DFT results

crystal  system  method  Mayer bond order for the additional inter-reactant H-B bond  net Hirshfeld charge on the first reactant moiety [e]
prereaction complex for the ligand exchange WH₂(O)F₂(g) + BH₃(g) → WH₃(O)F(g) + BH₂F(g)  singlet state  ωB97X-D3(BJ)  0.71  0.09